First-principles data

LaScS<sub>3</sub> (lanthanum scandium sulfide) in Pnma, #62 by evGW0 from r2SCAN -> smallest direct gap from eigenvalue self-consistent GW0 3.79 eV
SrNb2Se4 in Pbcm by evGW0 from r2SCAN -> smallest direct gap from eigenvalue self-consistent GW0 1.22 eV